Simulation summary

GGA-PBEsol run on monoclinic AlNbO4 in No. 14, at 9 GPa finished: maximum first-shell bond length around oxygen = 2.012 Å, ΔV/V = -3.287 %
MACE-MPA-0 (machine-learned potential) run on rhombohedral Cr3V2N5 in No. 166, at 15 GPa finished: mean atomic volume = 8.0 Å^3/atom
GFN1-xTB (tight binding) run on Ga2AlP2As in P3m1 finished: mean atomic volume = 22.4 Å^3/atom
TPSS run on hexagonal BN, +0.5% biaxial strain in the (0001) plane finished: electron band mass = 0.52 mₑ
PET-OMAD-S (machine-learned potential) run on tetragonal Sn2Ge5Si in No. 121 finished: mean atomic volume = 25.1 Å^3/atom
WC run on AuIn in Pm-3m (remark: doubtful) finished: average band velocity magnitude at EF = 9.973 10⁵ m/s
GGA-PBEsol run on HfZr4CN4 in Imm2, +2.25% shear strain between [100] and [001] finished: mean density of states in a window of roughly ±0.2 eV centred on EF = 0.309 states/eV per atom, strain-induced change in total energy = 4.294 meV atom⁻¹, shear stress = 5.162 GPa
HSE06 run on trigonal In4GaAlAs6 in No. 156, +2.4% biaxial strain in the (0001) plane, other dimensions held finished: theoretical min. direct gap = 0.567 eV
HSE06@PBE run on trigonal MgCd3O4 in No. 156 finished: theoretical min. direct gap = 1.415 eV
PBE+U run on monoclinic Na2Cr2B2O7 in No. 11 finished: E_f = -2.36 eV per atom
GGA-PBE run on monoclinic LaAgSTe in No. 14, +1.6% biaxial strain in the (010) plane finished: strain-induced change in total energy = 3.296 meV atom⁻¹, direction-averaged in-plane stress σip (positive for tension) = 1.289 GPa
GGA-PBE run on trigonal ZrNb2N3 in No. 164 finished: mean density of states in a window of roughly ±0.2 eV centred on EF = 0.448 states/eV per atom
GGA-PBE run on LaPbAlHfO6 in F-43m finished: theoretical min. direct gap = 3.227 eV
RPBE run on PtPdSi in P-43m (remark: doubtful: it includes the strain energy of another functional's geometry) finished: E_f = -0.65 eV per atom
GGA-PBE run on Ta2Si in I4/mcm (remark: doubtful: it includes the strain energy of another functional's geometry) finished: E_f = -0.55 eV per atom; vs lab value: formation enthalpy -126 kJ/mol (298 K)
PW91 run on CdPb5O6, two-dimensional structure, +0.5% uniaxial strain in its plane, at right angles to a shortest lattice vector (remark: doubtful) finished: VBM depth below vacuum = 4.61 eV
AM05 run on hexagonal TaAl2 in No. 180 finished: mean density of states in a window of roughly ±0.2 eV centred on EF = 0.683 states/eV per atom
PBE+U run on rhombohedral EuAu3AlGe6 in No. 167 finished: E_f = -0.16 eV per atom
SevenNet-0 (machine-learned potential) run on MnVO4 in Cmmm (remark: without LO-TO splitting) finished: top zone-centre optical mode = 709 cm-1
GGA-PBEsol run on orthorhombic ZrS2 in No. 29, +1.5% uniaxial strain along [100], other dimensions held finished: harmonic mean of the directional hole effective masses = 0.345 mₑ, strain-induced change in total energy = 2.615 meV atom⁻¹, longitudinal stress in uniaxial tension (+) or compression (−) = 2.834 GPa
GGA-PBEsol run on monoclinic HfTiO4 in No. 12, +1.6% biaxial strain in the (001) plane finished: electron band mass = 0.83 mₑ
HSE06 run on tetragonal NaLiCu2Se2 in No. 99, +3% uniaxial strain along [001] finished: theoretical min. direct gap = 1.474 eV
r²SCAN run on orthorhombic HfTi3Si4 in No. 31, Pmn21 order with 40% unlike pairs finished: E_f = -0.80 eV per atom
GGA-PBE run on SnBiSbTe4, two-dimensional structure, +3% uniaxial strain in its plane, at right angles to a shortest lattice vector finished: electron band mass = 0.11 mₑ
GGA-PBE run on rhombohedral BaCaF4 in No. 166, +1.5% biaxial strain in the (11-20) plane (remark: doubtful) finished: harmonic mean of the directional hole effective masses = 3.639 mₑ
PBE+D3(BJ) run on CoVS2Se2 in P-6m2 finished: mass density = 5.298 g cm⁻³, mean nearest-neighbour distance = 2.355 Å, cell parameter a = 3.261 Å, length of lattice vector c = 11.30 Å, mean distance between the cobalt site and the 6 closest atoms = 2.242 Å
GW (G0W0 from PBEsol) run on tetragonal AlTaO4 in No. 115 finished: theoretical min. direct gap = 4.813 eV
GGA-PBEsol run on wurtzite CdTe, started as wurtzite finished: compression modulus = 41 GPa; vs lab value: CdTe (phase not stated): bulk modulus 44.5 GPa (4 K, adiabatic)
MACE-MPA-0 (machine-learned potential) run on tetragonal Li2MnCoP2 in No. 115, -0.5% biaxial strain in the (001) plane finished: mean atomic volume = 13.3 Å^3/atom
GGA-PBEsol run on rhombohedral MgZn2In2O6 in No. 160, +2.4% biaxial strain in the (0001) plane (remark: doubtful) finished: harmonic mean of the directional hole effective masses = 2.937 mₑ, strain-induced change in total energy = 11.55 meV atom⁻¹
LDA run on T2-Ta5B2Si in No. 140 finished: mean density of states in a window of roughly ±0.4 eV centred on EF = 0.362 states/eV per atom
PET-OMat-S+D3(BJ) (machine-learned potential) run on rhombohedral Ga3B2NP4 in No. 160 finished: mean atomic volume = 14.8 Å^3/atom